First-principles data

* cubic SrCaAgBi (No. 216): r2SCAN with spin–orbit coupling valence spin splitting 98 meV, valence spin splitting coefficient α 1.4 eV Å, conduction spin splitting 0.00 meV
* hexagonal Y2Ni2Te (No. 187): DFT-r2SCAN elastic constant (C11) 123 GPa, elastic constant (C12) 65.4 GPa, elastic constant (C13) 55.8 GPa, elastic constant (C33) 146 GPa, elastic constant (C44) 27.5 GPa
* orthorhombic Sc2Ru3Sn (No. 65): DFT-r2SCAN mean Bader charge (Sc) 1.52 e, mean Bader charge (Ru) -1.13 e, mean Bader charge (Sn) 0.35 e
* tetragonal Ti2Mn2RhIrGe2 (No. 115): DFT-r2SCAN mean Bader basin volume (Ti) 8.9 Å³, mean Bader basin volume (Mn) 12.0 Å³, mean Bader basin volume (Rh) 17.3 Å³, mean Bader basin volume (Ir) 19.5 Å³, mean Bader basin volume (Ge) 13.6 Å³
* rhombohedral YInPo2 (No. 166): r2SCAN+rVV10 states at the Fermi level per eV per atom of its element (Y 4d) 0.052, states at the Fermi level per eV per atom of its element (In 5s) 0.001, states at the Fermi level per eV per atom of its element (In 5p) 0.001, states at the Fermi level per eV per atom of its element (Po 6p) 0.002
* cubic Fr2PuI6 (No. 225): r2SCAN+U electrons per atom (filled shells, Pu 6d) 2.5, electrons per atom (filled shells, Pu 5f) 5.0, band centre from the valence band top (filled shells, Pu 5f) -1.90 eV, electrons per atom (filled shells, I 5p) 5.3, band centre from the valence band top (filled shells, I 5p) -1.15 eV
* Ta6Ru5Rh (C2/m): DFT-r2SCAN states at the Fermi level 0.49 per eV per atom
* tetragonal Mn3Ni4Al (No. 139): DFT-r2SCAN states at the Fermi level 0.42 per eV per atom